Simulation summary

formula, theory, result, expt.
AlAs(001)/VCoSi interface, DFT (r2SCAN), interface energy E_int 1.89 J/m², -
rhombohedral TiNb₃O₆(101̄1)/trigonal HfSe₂(0001) interface, r2SCAN+rVV10, ideal work of separation 0.38 J/m²; shortest interfacial contact distance 2.82 Å; interface dipole potential step ΔV -0.51 eV, -
Si(001)/ZrRu interface, DFT (r2SCAN), interface energy E_int 0.36 J/m², -
GaAs/AlAs on GaAs0.875P0.125(001), HSE06 with spin–orbit coupling, conduction band lineup (AlAs measured from GaAs) 0.004 eV; valence band lineup (GaAs measured from AlAs) 0.591 eV; calculated bandgap of GaAs 1.335 eV; calculated bandgap of AlAs 1.930 eV, "the interface of GaAs with AlAs: conduction band offset = 0.29 eV (AlAs's edge is the higher, 300 K), valence band offset = 0.5 eV (in size, film, approximate value, MBE grown)"